Simulation summary

formula & case & functional & ¹⁴N nuclear quadrupole coupling constant [MHz] & N↑ − N↓ in the atom's Voronoi cell [electrons] \\
\hline
beta-Si₃N₄ & point defect Siᵢ, charge +3, spin 1/2, about Cs symmetry, nucleus: N with 4 Si at 1.77 to 1.93 Å, 1.93 Å from the atom with the most spin, mean of 2 alike & r²SCAN on HSE06 geometries & 0.73 & 0.022 \\